Computed values

| Formula | Case | Theory | Remark | Mean reaction energy (from zero up to this coverage) [eV] |
|---|---|---|---|---|
| initially bare Ru(0001), after adsorbing 11.9 S per nm² | reaction S(g) → S(surface), 0.76 nm² cell | r2SCAN+rVV10 | this method missed its lab check; a rebuilt layer, which a real surface needn't reach | -4.88 |